1. Ru_4 on single-layer WS2, minimum-energy configuration found, non-reacted with the surface: r²SCAN+rVV10 (remark: this method missed its lab check) cluster binding energy per atom vs. separated adatoms on the surface (positive = bound) 1.19 eV, adatom detachment energy (one atom, final state an isolated adatom) 2.31 eV, E/atom above the bulk metal 2.97 eV, energy released per atom on forming the adsorbed cluster from free gas-phase atoms (positive if exothermic) 3.71 eV
2. 4-atom Ni cluster on the bare MgO(100) surface, minimum-energy configuration found, non-reacted with the surface: HSE06+D3(BJ)//r²SCAN+rVV10 (remark: the same calculation in r2SCAN+rVV10 missed its lab check; the program warned about an electronic state) cluster binding energy per atom vs. separated adatoms on the surface (positive = bound) 0.87 eV